MgMo2O4 (space group Fd-3m, #227)
functional: r2SCAN+U
largest local moment: 1.75 μB
spontaneous magnetization: 0.00 T
energy of the lowest non-ferromagnetic order relative to the ferromagnetic state: -217 meV per magnetic atom